PBE+U gives KBaMo2O6 [F-43m, cubic] a highest magnetic moment on any atom of 1.59 Bohr magnetons, a saturation magnetisation μ_0M_s of 0.00 T and a FM stabilisation energy against the most favourable competing order of -102 meV per magnetic atom.
r2SCAN+U gives VO2 [C2/m, monoclinic] a highest magnetic moment on any atom of 0.81 Bohr magnetons, a saturation magnetisation μ_0M_s of 0.28 T and a FM stabilisation energy against the most favourable competing order of 2 meV per magnetic atom.
r²SCAN gives Cs2AgMgF6 [P4/mmm, tetragonal] a highest magnetic moment on any atom of 0.30 Bohr magnetons, a saturation magnetisation μ_0M_s of 0.00 T and a FM stabilisation energy against the most favourable competing order of -19 meV per magnetic atom.
PBE gives BaY2NiO5 [Immm, orthorhombic] a highest magnetic moment on any atom of 1.38 Bohr magnetons, a saturation magnetisation μ_0M_s of 0.00 T and a FM stabilisation energy against the most favourable competing order of -143 meV per magnetic atom.
r2SCAN+U gives LiV2F7 [C2/c, monoclinic] (remark: the magnetic order is undecided) a highest magnetic moment on any atom of 1.51 Bohr magnetons, a saturation magnetisation μ_0M_s of 0.42 T and a FM stabilisation energy against the most favourable competing order of 0.0 meV per magnetic atom.
HSE06 predicts that SrCrO2 [P4/mmm, tetragonal] has a highest magnetic moment on any atom of 2.85 Bohr magnetons, a saturation magnetisation μ_0M_s of 0.00 T and a FM stabilisation energy against the most favourable competing order of -252 meV per magnetic atom.
r2SCAN+U gives KV3O5 [P-1, triclinic] a highest magnetic moment on any atom of 1.52 Bohr magnetons, a saturation magnetisation μ_0M_s of 0.00 T and a FM stabilisation energy against the most favourable competing order of -25.8 meV per magnetic atom.
r²SCAN predicts that Co5Pt4H [I-4m2, tetragonal] has a highest magnetic moment on any atom of 2.19 Bohr magnetons, a saturation magnetisation μ_0M_s of 1.08 T, a Fermi-level spin polarization magnitude of 57 % and a FM stabilisation energy against the most favourable competing order of 15 meV per magnetic atom.
r²SCAN gives CoNi2B2 [C2/m, monoclinic] a highest magnetic moment on any atom of 1.19 Bohr magnetons, a saturation magnetisation μ_0M_s of 0.00 T, a Fermi-level spin polarization magnitude of 0.0 % and a FM stabilisation energy against the most favourable competing order of -10 meV per magnetic atom.
r2SCAN+U predicts that LiMn2O2(PO4) [P-1] (remark: the magnetic order is undecided) has a highest magnetic moment on any atom of 4.15 Bohr magnetons, a saturation magnetisation μ_0M_s of 0.00 T and a FM stabilisation energy against the most favourable competing order of 0.0 meV per magnetic atom.
r²SCAN gives K3Co2F9 [P-3m1, trigonal] a highest magnetic moment on any atom of 2.99 Bohr magnetons, a saturation magnetisation μ_0M_s of 0.00 T and a FM stabilisation energy against the most favourable competing order of -55 meV per magnetic atom.
r²SCAN predicts that CoSe [R3m, rhombohedral] has a highest magnetic moment on any atom of 1.39 Bohr magnetons, a saturation magnetisation μ_0M_s of 0.08 T, a Fermi-level spin polarization magnitude of 8 % and a FM stabilisation energy against the most favourable competing order of -19.9 meV per magnetic atom.